Simulation summary

F-terminated Si(100)-(2×1) (one F per dimer atom), etch step (*Si)2(*SiF)SiF + H2O(g) → (*Si)2(*SiF)Si(OH) + HF(g) (H2O replacing F), 1.18 nm² surface cell / transition-state theory on r²SCAN+rVV10 (remark: this method missed its lab check on barriers) / base-10 logarithm of the reaction rate in s⁻¹ per unoccupied site, starting from the gaseous reactant at 1 Torr and 25 °C -6.8 / base-10 logarithm of the reaction rate in s⁻¹ per unoccupied site, starting from the gaseous reactant at 1 Torr and 250 °C -2.9 / base-10 logarithm of the reaction rate in s⁻¹ per unoccupied site, starting from the gaseous reactant at 1 Torr and 600 °C -0.7 / log10 of the rate constant in s⁻¹ for passage from the adsorbed state through the TS at 25 °C -6.0 / log10 of the rate constant in s⁻¹ for passage from the adsorbed state through the TS at 250 °C 1.7 / log10 of the rate constant in s⁻¹ for passage from the adsorbed state through the TS at 600 °C 5.8
amorphous InGaZnO4 of low density (4.75 g/cm³), O atom (neighbours Ga at 1.83 Å (which has 3 O), In at 2.06 Å (6 O), In at 2.13 Å (5 O); 2.73 Å from the defect) at an O vacancy holding two H (charge 0; as two H on metals; the missing O was bonded to 1 In, 1 Ga and 1 Zn; nearest metals Ga at 2.0 Å, Zn at 2.2 Å, In at 2.2 Å, Ga at 3.0 Å and Zn at 3.7 Å) / DFT (r2SCAN) (remark: such values missed their lab check; a learned potential made the glass) / ¹⁷O quadrupolar coupling constant C_Q 4.71 MHz / η (EFG) 0.46
α-quartz SiO2 in P3221, P on O's site, in its lowest form at each charge / hybrid DFT (HSE06) (remark: the spin is unsure; the supercell may bias an open shell's anisotropy; not checked against measurements) / sensitivity of the defect formation energy to biaxial tensile strain in the (001) plane, charge state +1, electron chemical potential at the VBM -74 meV/% / strain derivative of the defect formation energy for uniaxial stress along [100] (tensile strain positive), charge state +1, EF at the VBM, minimum over defect orientations -81 meV/% / maximum strain derivative of the defect formation energy over orientations, uniaxial tension along [100], charge state +1, Fermi level at the VBM -8 meV/%
surface reaction MoO2Br2(ads) + BH2(ads) → MoO2Br(ads) + BH2Br(ads) on Mo(110) / rev-vdW-DF2 (remark: this method puts whole depositions too far uphill) / ΔrE for separately adsorbed species 0.84 eV
Ir(111), with a quarter layer of O in fcc hollows (2×2), C atom (in C2H5Ga; bonded to 3 H and C) of reacted GaEt3 (split into C2H5Ga (on Ir and O), C2H5 (on O) and C2H5 (on Ir)), coverage 0.98 per nm² / RPBE ΔSCF on r²SCAN+rVV10 geometries (remark: not checked against measurements; other products may be lower) / C 1s CLS (reference: C bonded to 3 H and C in gas-phase Et3Ga, work function φ of the adsorbate-free surface added) -0.66 eV
monoclinic HfO<sub>2</sub>, technetium dopant on a hafnium site, net spin 3 μB at charge 0 and 2 μB at charge -1 / DD-r²SCAN (remark: the host also self-traps holes; such values missed their lab check) / photon energy of vertical emission on hole capture at charge -1, if radiative 3.52 eV / vertical optical transition energy for hole ionization at q = 0 5.30 eV
reaction Ru(acac)2(CO)2* + O* → Ru(CH3C(O)CHC(CH2)O)(acac)(CO)2* + OH* on Ru(10-15), acac: acetylacetonate / harmonic transition-state theory on optB88-vdW//rev-vdW-DF2 (remark: the same calculation in rev-vdW-DF2 missed its lab check on barriers; a lower path, on which other bonds change too, may exist) / 200 °C forward rate constant per site at unit coverages, log10(k/s⁻¹) -1.5 / 300 °C forward rate constant per site at unit coverages, log10(k/s⁻¹) 0.9 / 400 °C forward rate constant per site at unit coverages, log10(k/s⁻¹) 2.6 / log10 kb (s⁻¹ per site, unit coverages) at 300 °C -13.3
the gas-phase dissociative electron attachment e⁻ + InCl3(CO) → InCl3⁻ + CO / CCSD(T)//ωB97X-D3(BJ) (remark: not checked against measurements) / 0 K thermochemical limit for the reaction -2.06 eV